- amorphous InGaZnO4 with a low mass density of 5.24 g cm⁻³, Ga atom (neighbours O at 1.83, 1.83 and 1.88 Å; H at 1.59 Å; nearest metal Zn at 3.06 Å; 1.59 Å from the defect) at an O vacancy holding two H (charge 0; as two H on metals; the missing O was bonded to 2 Ga and 2 Zn; nearest metals Ga at 1.8 Å, Zn at 2.1 Å, Ga at 2.7 Å, Zn at 2.7 Å and Zn at 3.6 Å): r2SCAN ΔSCF (remark: not checked against measurements; a learned potential made the glass; includes a lasting rearrangement of the glass) ΔEB(Ga 2p) with respect to the pristine-film Ga average -0.06 eV
- clean (010) face of orthorhombic NiSi (Pnma, shortest axis b), surface Ni atom (bonded to 5 Si, and to C and Al of the adsorbate; 0.2 Å above the adsorbate-free surface's top heavy atom) beside intact adsorbed AlMe3, coverage 0.89 per nm²: RPBE ΔSCF on r2SCAN+rVV10 geometries (remark: its lab check passed, but had no case like this; the thin slab distorts; the surface is metastable, as it has a lower form; at best metastable, as a reacted form is lower) Ni 2p3/2 CLS relative to the substrate component -0.71 eV
- AlCu (C2/m, No. 12), V_Al, site of multiplicity 2 and symmetry 2/m, cell with β = 125°: RPBE + dilute-defect thermodynamics with r2SCAN vibrations (remark: the same calculation in r2SCAN missed its lab check on diffusion in compounds) lg cd at thermal equilibrium, 400 °C, stoichiometric material, cd per lattice site -6.8, log10 of the equilibrium defect concentration per lattice site at 400 °C with 0.2 at.% excess Al -7.1, log10 of the equilibrium defect concentration per lattice site at 400 °C with 0.2 at.% excess Cu -6.5
- MgO (magnesium oxide), Pd_i: HSE06 shortest Pd–O bond length, q = +3 1.89 Å, shortest Pd–O bond length, q = +2 1.90 Å, shortest Pd–O bond length, q = +1 1.94 Å, shortest Pd–O bond length, q = 0 1.96 Å